Crystal  Space group  Case  Functional  Remark  Result
Ir2ReSi2Y  Cmmm  -  PBE  doubtful  D(E) averaged from about 0.2 eV below to about 0.2 eV above E_F 0.759 states/eV per atom
BiMg2Rb2Sb  P4mm  using the K2Mg2SbBi cell parameters  HSE06@PBE  -  computed electronic band gap 1.48 eV